Simulation summary

formula & symmetry & method & frequency of the most intense IR-active phonon [cm⁻¹] & infrared intensity IIR of the strongest IR-active phonon [km/mol] & total IR intensity [km/mol] & maximum polar-mode LO frequency ωLO [cm⁻¹] & experimental value \\
\hline
orthorhombic zinc beryllium sulfide ZnBeS2 & #26 & r2SCAN & 463 & 506 & 1763 & 623 & - \\
monoclinic zinc cobalt tantalum oxide Zn2CoTa2O8 & #15 & r2SCAN+U and HSE06 & 635 & 1246 & 11840 & 847 & - \\
BaGd2O4 & Pnma & PBEsol & 228 & 2060 & 6001 & 558 & - \\
Ca2SnS4 & Pnma & r2SCAN+rVV10 and r2SCAN & 238 & 272 & 2449 & 406 & - \\
rhombohedral Na3Sn2ClF6 & #167 & r2SCAN & 406 & 823 & 2625 & 509 & - \\
triclinic PdP3O9 & #2 & r2SCAN and HSE06 & 924 & 1987 & 12670 & 1283 & - \\
triclinic HgC12N6H8Br2 & #2 & r2SCAN+rVV10 and r2SCAN & 1407 & 689 & 2497 & 3210 & - \\
β-bismuth monoiodide & - & r2SCAN+rVV10 and r2SCAN & 66 & 138 & 191 & 136 & - \\
monoclinic barium strontium calcium telluride Ba3SrCa2Te6 & #12 & r2SCAN+rVV10 and r2SCAN & 137 & 490 & 2256 & 194 & - \\
olivine-type NaErGeO4 & - & r2SCAN & 649 & 534 & 3930 & 861 & - \\
orthorhombic yttrium indium telluride YInTe3 & #40 & r2SCAN+rVV10 and r2SCAN & 137 & 283 & 986 & 201 & - \\
SnGe3O8 & Immm & r2SCAN & 469 & 2856 & 9825 & 815 & - \\
tetragonal potassium beryllium fluoride K3BeF5 & #140 & r2SCAN & 807 & 872 & 2140 & 894 & - \\
ferroelectric rubidium dihydrogen phosphate & #43 & r2SCAN & 2467 & 3814 & 11533 & 2632 & - \\
tetragonal copper magnesium fluoride CuMg2F6 & #136 & r2SCAN and HSE06 & 491 & 751 & 2345 & 620 & - \\
orthorhombic indium aluminum antimonide InAl4Sb5 & #44 & r2SCAN+rVV10 and r2SCAN & 311 & 631 & 2068 & 330 & - \\
rhombohedral bismuth nickel indium oxide BiNi2InO6 & #146 & r2SCAN+U and HSE06 & 428 & 1621 & 5710 & 617 & - \\
rhombohedral strontium iron rhodium oxide Sr3FeRhO6 & #167 & r2SCAN+U and HSE06 & 563 & 1464 & 6860 & 640 & - \\
orthorhombic BiZn2O2(PO4) & #62 & r2SCAN & 936 & 1182 & 6894 & 1128 & - \\
MgS & R3m & r2SCAN & 339 & 458 & 764 & 435 & MgS (NaCl type, Fm-3m): zone-centre LO phonon 430 cm⁻¹ \\
rhombohedral BiSbTe2S & #160 & r2SCAN+rVV10 and r2SCAN & 77 & 2911 & 4599 & 229 & - \\
monoclinic Ba2Gd(BO3)2Cl & #11 & r2SCAN and HSE06 & 1181 & 2046 & 8934 & 1402 & - \\
orthorhombic strontium lanthanum nickel oxide SrLa3Ni2O8 & #38 & r2SCAN+U and PBEsol+U & 253 & 3826 & 11071 & 692 & - \\
trigonal lithium hexahydroxoplatinate(IV) (Li2Pt(OH)6) & #147 & r2SCAN+rVV10 and r2SCAN & 3549 & 4587 & 10256 & 3632 & - \\